HISS+SOC run on Mo₃C₂ (C2/m, no. 12) finished: calculated electronic band gap = 0.00 eV [experimental value: Mo3C2 (complex hexagonal, P63/mmc): band gap 0 eV (a metal, no gap)]
SevenNet-0 (machine-learned potential) run on Ga2Al4P5As (P3m1) finished: formation energy = -0.55 eV/atom